Computed values

Calculations on the band of the bend of OH bonded to two Hf (the 2nd highest in wavenumber of 3 such; 3 modes per cell) at the reacting site before the step O-H* + MoO2Cl2 → O-MoO2Cl* + HCl on hydroxylated m-HfO2(001) with 7.6 bridging OH/nm² (cell area 1.1 nm²) with r²SCAN+rVV10 (remark: such values missed their lab check in r2SCAN+rVV10) yield a minimum harmonic wavenumber among the band's modes of 717 cm-1 and a highest harmonic normal-mode frequency within the band of 729 cm-1.

With r²SCAN+rVV10, we obtain for the band of the torsion of OH bonded to Si (mixed with the motion of the slab's own bonds; 3 modes per cell) at the reacting site before the step O-H* + HfCl4 → O-HfCl3* + HCl on OH-terminated 4H-SiC(0001) (one OH per surface Si atom) (cell area 1.0 nm²) (remark: an idealized termination; less sure, as it couples to atoms that were held) a minimum harmonic wavenumber among the band's modes of 613 cm-1 and a highest harmonic normal-mode frequency within the band of 632 cm-1.

With r²SCAN+rVV10, we obtain for the band of the symmetric C-H stretch of CH3 bonded to Si (3 modes per cell) at the reacting site after the step O-H* + SiMe3(NMe2) → O-SiMe3* + HNMe2 on (OH + H)/AlN(10-10) at full coverage (one OH atop each surface Al, one H atop each surface N) (cell area 0.9 nm²) (remark: the product may have lower forms) a minimum harmonic wavenumber among the band's modes of 2997 cm-1 and a highest harmonic normal-mode frequency within the band of 3006 cm-1.

Calculations on the band of the Si-O stretch of OH bonded to Si (mixed with the bend of OH bonded to Si; motion of the slab's own bonds; 5 modes per cell) at the reacting site before the step O-H* + Ru(EtCp)(dmpd) → O-Ru(EtCp)* + Hdmpd (dmpd = 2,4-dimethylpentadienyl) on low-cristobalite SiO2(101) (single-silanol coverage: 4.9 nm⁻²) (cell area 1.6 nm²) with r²SCAN+rVV10 (remark: such values missed their lab check in r2SCAN+rVV10) yield a minimum harmonic wavenumber among the band's modes of 891 cm-1 and a highest harmonic normal-mode frequency within the band of 957 cm-1.